Calculations on the cobalt manganese platinum oxide CoMnPtO6 in P-31c with r2SCAN+U yield a saturation magnetization of 0.27 T and a degree of spin polarisation at the Fermi energy of 99 %.
Calculations on the strontium neptunium titanium oxide SrNpTiO6 in P-31c with r2SCAN+U yield a saturation magnetization of 0.088 T.
Calculations on the gadolinium actinium vanadium oxide GdAcV2O8 in I-4m2 with r²SCAN yield a saturation magnetization of 0.45 T.
Calculations on the cesium potassium vanadium chloride CsK2VCl6 in R3 with r2SCAN+U+rVV10 yield a saturation magnetization of 0.073 T.
With r²SCAN, we obtain for the Fe-Co compound Fe4Co in I4/mmm a saturation magnetization of 2.51 T and a degree of spin polarisation at the Fermi energy of -39 %.
With r2SCAN+rVV10, we obtain for C5H7ClN2NiO4 in Pna21 a saturation magnetization of 0.056 T.
With r2SCAN+U, we obtain for Bi25FeO40 in P23 a saturation magnetization of 0.054 T.
With r2SCAN+U, we obtain for K3MoF6 in Fm-3m a saturation magnetization of 0.19 T.
With r²SCAN, we obtain for the Mn-Rh-In compound MnRh4In3 in P4/mmm a saturation magnetization of 0.43 T and a degree of spin polarisation at the Fermi energy of 1 %.
Calculations on the Mn-Cu-Au compound MnCu2Au2 in C2/m with r²SCAN yield a saturation magnetization of 0.67 T and a degree of spin polarisation at the Fermi energy of -8 %.
With r²SCAN, we obtain for the sodium silver chloride NaAg7Cl12 in Im-3 a saturation magnetization of 0.068 T and a degree of spin polarisation at the Fermi energy of -18 %.
Calculations on the Gd-Mg-Ni compound GdMg2Ni9 in R-3m with r²SCAN yield a saturation magnetization of 0.28 T and a degree of spin polarisation at the Fermi energy of 51 %.
With r²SCAN, we obtain for the Ca-Zn-Al compound Ca6ZnAl2 in Immm a saturation magnetization of 0.005 T and a degree of spin polarisation at the Fermi energy of 33 %.
Calculations on the Cr-Co-Al compound CrCo5Al6 in Cmmm with r²SCAN yield a saturation magnetization of 0.33 T and a degree of spin polarisation at the Fermi energy of 6 %.
With r2SCAN+U, we obtain for Ag4CuPd3O8 in C2/m a saturation magnetization of 0.048 T and a degree of spin polarisation at the Fermi energy of -55 %.
Calculations on the rubidium scandium chromium selenide Rb3Sc3CrSe8 in R-3m with r2SCAN+rVV10 yield a saturation magnetization of 0.075 T and a degree of spin polarisation at the Fermi energy of 36 %.
With r²SCAN, we obtain for URuSb in P-62m a saturation magnetization of 0.41 T and a degree of spin polarisation at the Fermi energy of 70 %.
Calculations on the copper cadmium fluoride CuCdF6 in R-3 with r²SCAN yield a saturation magnetization of 0.11 T and a degree of spin polarisation at the Fermi energy of 100 %.
With r²SCAN, we obtain for the niobium chromium silicide Nb2CrSi2 in P4/mbm a saturation magnetization of 0.37 T and a degree of spin polarisation at the Fermi energy of 61 %.
With r²SCAN, we obtain for the Ti-Cr-Co compound Ti2CrCo in Fm-3m a saturation magnetization of 0.50 T and a degree of spin polarisation at the Fermi energy of -32 %.
Calculations on the Fe-Co compound Fe7Co in R-3m with r²SCAN yield a saturation magnetization of 2.56 T and a degree of spin polarisation at the Fermi energy of -61 %.
With r2SCAN+U, we obtain for the rubidium neptunium titanium oxide RbNpTiO5 in C2/c a saturation magnetization of 0.17 T.
With r2SCAN+rVV10, we obtain for the cerium yttrium bromide CeYBr5 in P21/m a saturation magnetization of 0.11 T.
Calculations on the Cr-Ni-Ir compound Cr2Ni9Ir in P-1 with r²SCAN yield a saturation magnetization of 0.42 T and a degree of spin polarisation at the Fermi energy of -30 %.